First-principles data

[PBE] D019 SnFe3 [P6_3/mmc], ferromagnetically ordered: unit-cell edge length a = 5.465 angstrom, unit-cell parameter c = 4.306 angstrom, calculated density = 8.536 g/cm^3, avg. NN distance rNN = 2.537 angstrom [experimental value: SnFe3 (Ni3Sn type (D0_19), P63/mmc): a = 5.458, c = 4.361 Å (X-ray diffraction)]